{"formula": "α-cristobalite SiO2(101) surface with 4.9 single silanol groups per nm²", "case": "band of the antisymmetric Si-O stretch of O bonded to two Si (one mode per cell) at the reacting site before the step O-SiMe3* + Si2Cl6 → O-Si(SiCl3)Cl2* + SiMe3Cl (earlier: SiMe3(NMe2) binds at O-H and loses NMe2 as HNMe2; SiCl3 = trichlorosilyl), A_cell = 1.6 nm²", "xc": "DFT (PBEsol)", "remark": "not checked against measurements", "infrared intensity (per cell, field normal to the surface) [km/mol]": 360}
{"formula": "Si(111), with one H on each top Si atom", "case": "band of the skeletal bend at Mo bonded to Cl, two O and Si (mixed with the motion of the slab's own bonds; one mode per cell) at the reacting site after the step Si-H* + MoO2Cl2 → Si-MoO2Cl* + HCl, 1.2 nm² cell", "xc": "DFT (PBEsol)", "remark": "not checked against measurements; the product may have lower forms; less sure, as it couples to atoms that were held", "infrared intensity (per cell, field normal to the surface) [km/mol]": 0.2}
{"formula": "clean Ru(0001)", "case": "band of the wag of H bonded to B and Ru (the lower in wavenumber of 2 such; one mode per cell) at the reacting site after the step BH3 → BH2* + H*, A_cell = 1.0 nm²", "xc": "r2SCAN+rVV10", "remark": "not checked against measurements; the product may have lower forms", "infrared intensity (per cell, field normal to the surface) [km/mol]": 0.0}
{"formula": "β-Si3N4(0001) surface terminated with 6.0 NH2 and 6.0 NH per nm²", "case": "band of the N-H stretch of weakly hydrogen-bonded NH bonded to two Si (mixed with the antisymmetric N-H stretch of weakly hydrogen-bonded NH2 bonded to Hf and Si; one mode per cell) at the reacting site after the step N-H* + Hf(NMe2)4 → N-Hf(NMe2)3* + HNMe2, A_cell = 1.5 nm²", "xc": "DFT (PBEsol)", "remark": "not checked against measurements; the product may have lower forms", "infrared intensity (per cell, field normal to the surface) [km/mol]": 5.0}
{"formula": "amorphous InGaZnO4 with 6.9 OH per nm²", "case": "band of the Si-O stretch of O bonded to Ga and Si (mixed with the Ga-O stretch of O bonded to Ga and Si; one mode per cell) at the reacting site before the step O-H* + O-SiMe2(NMe2)* → (O)2SiMe2* + HNMe2 (earlier: SiMe2(NMe2)2 binds at O-H and loses NMe2 as HNMe2), 1.2 nm² cell", "xc": "r2SCAN+rVV10", "remark": "not checked against measurements; one small patch, and a learned potential made the glass", "infrared intensity (per cell, field normal to the surface) [km/mol]": 59}